{"compound": "GeSiO₄", "space_group": "P2₁2₁2, orthorhombic", "method": "DFT-PBEsol", "remark": "without LO-TO splitting", "highest Γ-point phonon frequency [cm^-1]": 840}